Simulation summary

r²SCAN+rVV10 predicts that WB₂PSe₃ (P3̄m1, #164) has a ΔE_f of -0.43 eV/atom.

r²SCAN+rVV10 gives Mn₂Co₂Si (I4₁md, #109) a ΔE_f of -0.40 eV/atom.

DFT-PBE predicts that Ti₂BBi₂ (P6₃/mmc, #194) has a ΔE_f of -0.34 eV/atom.

r²SCANh predicts that Li2S2 (I4/mcm) has a ΔE_f of -1.01 eV/atom.

Experiment gives BiOCl (P4/nmm) a formation enthalpy of -1.268 eV/atom (298.15 K). r²SCAN+rVV10 predicts that tetragonal BiOCl (P4/nmm) has a ΔE_f of -1.50 eV/atom.

r²SCAN+U gives NaTiTaO5 (C2/c) a ΔE_f of -3.06 eV/atom.

DFT-PBE predicts that ZrReSi (P-62m) has a ΔE_f of -0.77 eV/atom.

DFT-PBE predicts that Be5(P2O7)F6 (C2) has a ΔE_f of -2.68 eV/atom.

DFT (r2SCAN) gives Sr₂FePtO₆ (R3̄, #148) a ΔE_f of -1.96 eV/atom.

DFT-PBE gives LiGdO₂ (Pnma, #62) a ΔE_f of -2.86 eV/atom.

DFT (r2SCAN) gives Rb₃LaV₂O₈ (P3̄m1, #164) a ΔE_f of -2.77 eV/atom.

r²SCAN+U predicts that LiSrNiF6 (Cc) has a ΔE_f of -2.97 eV/atom.

r²SCAN+U predicts that BaNiRh₃O₈ (R3̄m, #166) has a ΔE_f of -1.36 eV/atom.

DFT (r2SCAN) gives BaSr₃O₄ (Pm3̄m, #221) a ΔE_f of -2.88 eV/atom.

r²SCAN+rVV10 predicts that germylrubidium (RbGeH₃) (P2₁/m, #11) has a ΔE_f of -0.20 eV/atom.

DFT (r2SCAN) gives TlNbSe₂ (P6̄m2, #187) a ΔE_f of -0.86 eV/atom.

r²SCAN+D3 predicts that Cd5Te3Se2 (R3m) has a ΔE_f of -0.59 eV/atom.

r²SCAN+U gives KV₃O₆ (P1̄, #2) a ΔE_f of -2.43 eV/atom.

DFT-PBE predicts that Lu₂Hf₂BS₃ (R3̄m, #166) (no spin) has a ΔE_f of -1.45 eV/atom.

DFT (r2SCAN) predicts that Na₂BaSiO₄ (I4̄2m, #121) has a ΔE_f of -2.68 eV/atom.

DFT (r2SCAN) predicts that LaPt₂Si₂ (I4/mmm, #139) has a ΔE_f of -1.16 eV/atom.

DFT (r2SCAN) gives UHfN₂ (P4₂/mmc, #131) a ΔE_f of -1.69 eV/atom.

DFT (r2SCAN) gives CsCaCrF₆ (F4̄3m, #216) a ΔE_f of -3.46 eV/atom.

DFT (r2SCAN) predicts that ScCrB₄ (Cmmm, #65) has a ΔE_f of -0.73 eV/atom.